Computed values

Ga3N2P (P3m1, no. 156)
functional: PBEsol
a-axis lattice constant: 3.384 Å
lattice parameter c: 8.471 Å
density ρ: 5.301 g/cc
average distance from each atom to its closest neighbor: 2.010 Å